Simulation summary

Task: estimate the transition-state theory on optB88-vdW//r²SCAN+rVV10 result for the reaction C6H6O3P* + H* → C6H6 + HO3P* at a full inhibitor layer of phenylphosphonic acid (bound by PhPO3H2 + OH* → PC6H5O3* + H* + H2O; 3.3 per nm²) on amorphous HfO2 with 6.7 OH per nm² (1.19 nm² cell) (remark: r2SCAN+rVV10 missed its lab check on layers' densities and losses; one patch of a glass that a learned potential made; other bonds change too; the loss may only thin the layer).
Answer: log10 of the net rate per site in s⁻¹, ignoring competing reactions (150 °C) -13.5, log10 of the net rate per site in s⁻¹, ignoring competing reactions (250 °C) -8.4, log10 of the net rate per site in s⁻¹, ignoring competing reactions (350 °C) -5.0 and log10 of the net rate per site in s⁻¹, ignoring competing reactions (450 °C) -2.5